{"formula": "protactinium pentachloride(110) surface", "sg": "C2/c", "case": "Cl-terminated, with Cl and Cl beneath, from the bulk band edges", "xc": "r2SCAN+rVV10", "CBM depth below vacuum [eV]": 5.7}
{"formula": "calcium pyroniobate(010) surface", "sg": "Cmc21", "case": "O-terminated, with Ca and O beneath, from the bulk band edges", "xc": "HSE", "CBM depth below vacuum [eV]": 3.3}
{"formula": "Zr2Ni2GaBi", "sg": "I-42d", "case": "(001) surface, ending in half a plane of Ni over Zr, from the bulk band edges", "xc": "HSE", "CBM depth below vacuum [eV]": 3.8}
{"formula": "ZnN4H8Te(001) surface", "sg": "P21", "case": "H-terminated, with H (out of HTe), NH (out of N2H3), N, half a plane of H, NH2 (out of N2H3), H, Te (out of HTe) and Zn beneath, from the bulk band edges", "xc": "r2SCAN+rVV10", "CBM depth below vacuum [eV]": 0.9}
{"formula": "zinc oxide(11-20) surface", "sg": "P63mc", "case": "ZnO-terminated, with ZnO beneath, from the bulk band edges", "xc": "HSE", "CBM depth below vacuum [eV]": 4.5, "expt.": "ZnO (wurtzite, P63mc): electron affinity 4.35 eV"}
{"formula": "Np(P2S6)2(101) surface", "sg": "I41/a", "case": "terminated by 2 S, with S and P beneath, from the bulk band edges", "xc": "r²SCAN", "CBM depth below vacuum [eV]": 5.6}
{"formula": "Rb3Sc2Cl9 (rubidium scandium chloride)", "sg": "R-3c", "case": "(11-20) facet, Rb2Cl2-terminated, with RbCl beneath, from the bulk band edges", "xc": "r2SCAN+rVV10", "CBM depth below vacuum [eV]": 2.4}
{"formula": "Ba4WN4Cl2(101) surface", "sg": "P21/m", "case": "terminated by Cl (out of BaCl), with half a plane of Ba, Ba (out of BaCl) and BaN2Cl beneath, from the bulk band edges", "xc": "HSE", "CBM depth below vacuum [eV]": 0.6}
{"formula": "copper arsenate(100) surface", "sg": "P-1", "case": "terminated by half a plane of Cu, with O, O, Cu, O and As beneath, from the bulk band edges", "xc": "HSE", "CBM depth below vacuum [eV]": 4.3}
{"formula": "Hg2Cd2ZnTe5 (mercury cadmium zinc telluride)", "sg": "I-4m2", "case": "(100) facet, Hg2Cd2ZnTe5-terminated, with Hg2Cd2ZnTe5 beneath, from the bulk band edges", "xc": "r2SCAN+rVV10", "CBM depth below vacuum [eV]": 4.8}
{"formula": "Zn2InPN4(110) surface", "sg": "Pmn21", "case": "In-terminated, with N beneath, from the bulk band edges", "xc": "r²SCAN", "CBM depth below vacuum [eV]": 3.0}
{"formula": "BaBiBS4(001) surface", "sg": "C2/m", "case": "terminated by 2 S, with B beneath, from the bulk band edges", "xc": "r²SCAN", "CBM depth below vacuum [eV]": 3.7}
{"formula": "BiSbS3(103) surface", "sg": "Pnma", "case": "S-terminated, with S, S, BiSb (out of BiSbS) and BiSbS beneath, from the bulk band edges", "xc": "HSE", "CBM depth below vacuum [eV]": 4.0}
{"formula": "CaVO2 (calcium vanadium oxide)", "sg": "R-3m", "case": "(21-34) facet, CaVO2-terminated, with CaVO2 beneath, from the bulk band edges", "xc": "r2SCAN+U", "CBM depth below vacuum [eV]": -0.1}
{"formula": "Zn2Ge3O8(100) surface", "sg": "P4332", "case": "terminated by half a plane of Zn, with Ge3O8, 2 Zn, Ge3O8, 2 Zn, Ge3O8 and 2 Zn beneath, from the bulk band edges", "xc": "HSE", "CBM depth below vacuum [eV]": 4.2}
{"formula": "Ba3Ga2ZrO8 (barium gallium zirconium oxide)", "sg": "P-3m1", "case": "(11-22) facet, Ga-terminated, with BaO beneath, from the bulk band edges", "xc": "r²SCAN", "CBM depth below vacuum [eV]": 0.3}